PET-OMat-S (machine-learned potential) gives ordered Ga0.8Al0.2P0.8As0.2 (Imm2) (-0.8% biaxial strain in the (001) plane) a cell volume per atom of 21.2 A^3/atom.
PET-MAD-S 1.6 (machine-learned potential) predicts that KGaF4 (I-4m2) (remark: without LO-TO splitting) has a top zone-centre optical mode of 626 cm^-1.
HSE06@PBE gives GeBi2Sb2Te7 (P-3m1) (remark: doubtful: the step to a band edge, which was taken from another method's bands, may not hold here) a calculated direct gap Eg,dir of 0.446 eV.
optB88-vdW predicts that BaSr2Hf3O9 (P4/mmm) has an electron effective mass of 0.46 mₑ.